Computed values

r2SCAN meta-GGA gives Ge substituting for Ga (site 2 of 3) in In5Ga3P4As4 (space group Cm) (1 in 6) a cell parameter a of 27.06 Å, a b-axis lattice constant of 4.174 Å, a length of lattice vector c of 7.157 Å, an average distance from the dopant site to its 4 nearest neighbors of 2.506 Å and a ΔV/V (per-atom volumes) of 0.916 %. r2SCAN+rVV10 predicts that the (001) surface of tetragonal Cd1 F4 Rb2 (space group I4/mmm, tetragonal) (film 6.9 angstroms in thickness) has a calculated band gap of 4.7 eV. r2SCAN meta-GGA predicts that the (010) surface of monoclinic Ca1 Cu2 Mg2 (space group C2/m, monoclinic) (film 8.1 angstroms in thickness) has a surface formation energy of 0.9 J m⁻². HSE12 predicts that the (100) surface of tetragonal Fe4 Pd5 (space group I4/mmm, tetragonal) (film 8.0 angstroms in thickness) has a net magnetic moment μ of 1.7 μB per atom. r2SCAN+rVV10 gives monoclinic Cr1 O5 P1 (space group Cc, monoclinic) a largest local magnetic moment (spin contribution) of 0.886 Bohr magnetons. HSE06 hybrid DFT predicts that triclinic As1 Bi1 O5 Pb1 (space group P-1, triclinic) has a volume per atom of 17 Å³ per atom. PET-OMat-S (machine-learned potential) gives a neutral Rh-on-Ga antisite (8-fold site) in CrRh4Ga3 (space group R-3m) (32-atom cell, from the pure elements) an energy of formation of 2.1 eV. r2SCAN meta-GGA predicts that an Y dopant on a Sr site in tetragonal Ag1 La2 Sr1 (space group P4mm, tetragonal) (substituted fraction x = 1/8) has a cell parameter a of 3.812 Å, a length of lattice vector c of 9.519 Å, an average distance from the dopant site to its 13 nearest neighbors of 3.688 Å and a ΔV/V (per-atom volumes) of -1.823 %. HSE06 hybrid DFT predicts that the (010) surface of CaNi2In2 (space group C2/m) (11.9 Å film) has a work function of 3.6 eV. HSE06 hybrid DFT predicts that the (001) surface of tetragonal Ge2 Ni1 Pd2 V1 (space group P-4m2, tetragonal) (film 19.9 angstroms in thickness) has a calculated band gap of 0.0 eV. PET-OMat-S (machine-learned potential) gives a neutral Ta monovacancy in tetragonal Al1 Ni1 Ta4 (space group P4/mcc, tetragonal) (24-site supercell, all Δμ = 0 relative to the elemental phases) an energy of formation of 3.2 eV. r2SCAN meta-GGA predicts that a Ni dopant on an Au site in hexagonal Au1 Hf1 In1 (space group P-6m2, hexagonal) (substituted fraction x = 1/12) (remark: doubtful: the cells may differ in a second way, such as a distortion that only some of them made, so their differences needn't come from the stated change) has an electronic DOS in a window of about ±0.4 eV centered on the Fermi energy of 0.470 states/eV per atom.